compound  symmetry  functional  result
Co6Zn3Sn2Pb  Immm  r²SCAN  net magnetic moment 0.34 μB per atom
Ni2LaSrSb2  P-3m1  HSE  bulk modulus 71 GPa
ordered Mg0.5Cd0.5Se0.5S0.5  Cc  r²SCAN  static dielectric constant 7.9
SnSi3  P-6m2  optPBE-vdW  theoretical band gap 0.00 eV